{"formula": "CoPdAl₂", "sg": "Fm3̄m, no. 225", "xc": "a learned potential, quasi-harmonic to first order, on a structure that the potential relaxed and DFT didn't", "thermal expansion along c at 300 K by a learned potential [10⁻⁶/K]": 11.6}
{"formula": "MgAl₆SiSb₈", "sg": "P4̄2m, no. 111", "xc": "a learned potential, quasi-harmonic to first order, on a structure that the potential relaxed and DFT didn't", "thermal expansion along c at 300 K by a learned potential [10⁻⁶/K]": 4.0}
{"formula": "MgMnO₂", "sg": "R3̄m, no. 166", "xc": "a learned potential, quasi-harmonic to first order, on a structure that the potential relaxed and DFT didn't", "thermal expansion along c at 300 K by a learned potential [10⁻⁶/K]": 11.1}
{"formula": "MgNi₂Sn", "sg": "Fm3̄m, no. 225", "xc": "a learned potential, quasi-harmonic to first order, on a structure that the potential relaxed and DFT didn't", "thermal expansion along c at 300 K by a learned potential [10⁻⁶/K]": 16.2}
{"formula": "Sc₈O", "sg": "P3̄m1, no. 164", "xc": "a learned potential, quasi-harmonic to first order, on a structure that the potential relaxed and DFT didn't", "thermal expansion along c at 300 K by a learned potential [10⁻⁶/K]": 15.6}
{"formula": "YPtAsO₆", "sg": "P312, no. 149", "xc": "a learned potential, quasi-harmonic to first order, on a structure that the potential relaxed and DFT didn't", "thermal expansion along c at 300 K by a learned potential [10⁻⁶/K]": 4.0}
{"formula": "Sc8CAs6", "sg": "Fm-3m", "xc": "a learned potential, quasi-harmonic to first order, on a structure that the potential relaxed and DFT didn't", "thermal expansion along c at 300 K by a learned potential [10⁻⁶/K]": 9.4}
{"formula": "tantalum disilicide (TaSi₂)", "sg": "P6₂22, no. 180", "xc": "a learned potential, quasi-harmonic to first order, on a structure that the potential relaxed and DFT didn't", "thermal expansion along c at 300 K by a learned potential [10⁻⁶/K]": 6.8, "expt.": "linear thermal expansion coefficient 8.8 10⁻⁶/K (along c, 293 to 1273 K)"}